Computed values

Q: What does optB88-vdW//rev-vdW-DF2 give for HCOOH adsorbed on Ir(111) precovered with 7.8 Cl per nm² (1.03 nm² cell) (remark: the same calculation in rev-vdW-DF2 missed its lab check on clean surfaces; the search may have missed a lower arrangement of the layer; it binds differently on the clean surface)?
A: The change in adsorption energy from the clean surface (positive if weaker) is 0.40 eV.

Q: What does RPBE on r2SCAN geometries give for a Sb-for-Ta substitution (Sb_Ta) in TaN (space group P6̄m2, #187) (Δμi ≤ 0 and vacancy E_f ≥ 0 as the only bounds on the rich limits, no limits from other compounds) (remark: not checked against measurements)?
A: The solution energy (Ta-rich, Sb from bulk Sb) is 5.52 eV and the solution energy (N-rich, Sb from bulk Sb) is 3.63 eV.

Task: estimate the HSE06 result for Ta on Si's site in 4H-SiC (space group P63mc) (4H polytype, charge 0, spin 1/2, on the quasi-cubic site of Si, about C1 symmetry, nucleus: Si with 4 C at 1.87 to 1.90 Å, 3.21 Å from the atom with the most spin) (remark: not fully relaxed; the isotropic part lacks core polarization).
Answer: isotropic ²⁹Si hyperfine coupling a -66.2 MHz and axial ²⁹Si hyperfine coupling b (A∥ = a + 2b) -2.74 MHz

Task: estimate the r2SCAN+rVV10 result for a substrate-free Hf₀.₅Zr₀.₅O₂ film 6 cation layers thick, cut parallel to the (100) plane of the antipolar Pbca crystal (indices based on a 10.0 × 5.2 × 5.1 Å unit cell, alternating Hf/Zr layers, 1 substitution(s) of 2 Cl for one O per 27 Å² on each side) (remark: the same calculation in HSE06 missed its lab check; the k-mesh can miss a band edge).
Answer: ionisation energy (from the bulk band edge, mean of both faces) 8.99 eV

Task: estimate the LAK on r2SCAN geometries result for an O atom (bonded to 1 In, 1 Ga and 1 Zn; to 2 In, 1 Ga and 1 Zn without the defect; 3.19 Å from the defect) at an O vacancy (charge +2; the missing O was bonded to 2 In and 1 Zn; nearest metals In at 2.2 Å, In at 2.3 Å, Zn at 2.5 Å, Zn at 2.9 Å and Ga at 3.5 Å) in In-Ga-Zn oxide (amorphous, 2:1:2 metal atomic ratio) (remark: such values missed their lab check; a learned potential made the glass).
Answer: quadrupole coupling C_Q of ¹⁷O 4.16 MHz

Task: estimate the CCSD(T)//ωB97X-D3(BJ) result for the vapor-phase conversion of AlH(CH₃)₂ to Al(CH₃CH(CH₃)O)(CH₃)₂ by protonolysis with CH₃CH(CH₃)OH (byproduct H₂) (remark: the same calculation in ωB97M-V missed its lab check on activation energies).
Answer: activation enthalpy at 298 K (from separated reactants, singlet path) -35.4 kJ/mol

Task: estimate the r2SCAN on r2SCAN+rVV10 geometries result for a C atom (bonded to H and 2 C, and to Rh of the surface; one of 4 alike) of intact adsorbed HfCp(NMe2)3 on bare Rh(111) surface (θ = 1.01 nm⁻²) (remark: partly dissociated, with a bond stretched by over 18%).
Answer: Bader charge of C (ground state) -0.05 e, Bader charge of C (with the core hole, counting its charge) -1.11 e, adsorbate's gain of Bader electrons with the core hole (which overstates the charge transfer) 0.92 and range of the initial-state C 1s shifts over the like atoms (highest less lowest) 0.32 eV

Task: estimate the PBEsol result for ZrC (space group Fm3̄m, #225) (under uniaxial tension along [111], all other stress components relaxed) (remark: past the first instability in r2SCAN).
Answer: true tensile stress (at 32.5% tensile strain) 77.7 GPa, true tensile stress (at 35% tensile strain) 78.3 GPa, true tensile stress (at 37.5% tensile strain) 77.5 GPa and true tensile stress (at 40% tensile strain) 74.7 GPa